According to r2SCAN, Ag5CuF6 (P-1, triclinic) has a Bader volume averaged over Ag sites of 17.6 Å^3, a Bader volume averaged over Cu sites of 8.7 Å^3 and a Bader volume averaged over F sites of 11.7 Å^3. According to r2SCAN+U, FeSnSbO6 (P-31c) has a Bader volume averaged over Fe sites of 8.1 Å^3, a Bader volume averaged over Sn sites of 9.8 Å^3, a Bader volume averaged over Sb sites of 8.9 Å^3 and a Bader volume averaged over O sites of 12.6 Å^3. According to r2SCAN, Nb2MnFe (Fm-3m, cubic) has a Bader volume averaged over Nb sites of 14.4 Å^3, a Bader volume averaged over Mn sites of 14.5 Å^3 and a Bader volume averaged over Fe sites of 14.1 Å^3. According to r2SCAN+rVV10, Au2TeS (Cm, monoclinic) has a Bader volume averaged over Au sites of 24.0 Å^3, a Bader volume averaged over Te sites of 27.0 Å^3 and a Bader volume averaged over S sites of 21.5 Å^3. At the r2SCAN level, In7RhGeO8 (F-43m, cubic) shows a Bader volume averaged over In sites of 17.1 Å^3, a Bader volume averaged over Rh sites of 22.1 Å^3, a Bader volume averaged over Ge sites of 7.9 Å^3 and a Bader volume averaged over O sites of 13.9 Å^3. According to r2SCAN, W2RhIr9 (P4/mmm) has a Bader volume averaged over W sites of 11.8 Å^3, a Bader volume averaged over Rh sites of 13.2 Å^3 and a Bader volume averaged over Ir sites of 15.1 Å^3. According to r2SCAN+rVV10, C16H12N2O3 (P-1) has a Bader volume averaged over C sites of 9.6 Å^3, a Bader volume averaged over H sites of 6.1 Å^3, a Bader volume averaged over O sites of 16.4 Å^3 and a Bader volume averaged over N sites of 14.5 Å^3. At the r2SCAN level, Sr2Au6SnSi (Pmmn) shows a Bader volume averaged over Sr sites of 20.1 Å^3, a Bader volume averaged over Au sites of 27.3 Å^3, a Bader volume averaged over Sn sites of 20.8 Å^3 and a Bader volume averaged over Si sites of 11.6 Å^3. At the r2SCAN level, Y2Pd8As (P4/mmm, tetragonal) shows a Bader volume averaged over Y sites of 13.2 Å^3, a Bader volume averaged over Pd sites of 18.2 Å^3 and a Bader volume averaged over As sites of 14.5 Å^3. According to r2SCAN, MgRhAuZn (Pmmm) has a Bader volume averaged over Mg sites of 5.1 Å^3, a Bader volume averaged over Rh sites of 20.0 Å^3, a Bader volume averaged over Au sites of 22.3 Å^3 and a Bader volume averaged over Zn sites of 12.5 Å^3. According to r2SCAN, Pd2PtSn (P4/mmm, tetragonal) has a Bader volume averaged over Pd sites of 15.6 Å^3, a Bader volume averaged over Pt sites of 18.5 Å^3 and a Bader volume averaged over Sn sites of 14.7 Å^3. At the r2SCAN level, PdPt12Cu3 (P4/mmm, tetragonal) shows a Bader volume averaged over Pd sites of 13.4 Å^3, a Bader volume averaged over Pt sites of 15.9 Å^3 and a Bader volume averaged over Cu sites of 9.8 Å^3.